We ran r²SCAN on the (101) facet of CaNb2O6 (P21/c, #14) and found that its specific surface energy is 1.06 J/m^2.